DFT results

| formula | theory | magnetic moment [μB per atom] |
|---|---|---|
| stannite-type copper cadmium tin selenide | r²SCAN+rVV10 | 0.00 |